Simulation summary

Crystal & Space group & Case & Theory & Bond distance r_Ga–Sb (bond with the largest elongation, shear strain 17.5%) [Å] & Bond distance r_Ga–Sb (bond with the largest elongation, shear strain 21%) [Å] & Bond distance r_Ga–Sb (bond with the largest elongation, shear strain 24.5%) [Å] & Bond distance r_Ga–Sb (bond with the largest elongation, shear strain 28%) [Å] & Bond distance r_Ga–Sb (bond with the largest elongation, shear strain 31.5%) [Å] & Bond distance r_Ga–Sb (bond with the largest elongation, shear strain 35%) [Å] \\
\hline
GaSb & F$\bar{4}$3m, cubic & sheared along [110] on (001), cell otherwise free to relax & DFT (r2SCAN) & 2.777 & 2.809 & 2.843 & 2.882 & 2.914 & 2.905 \\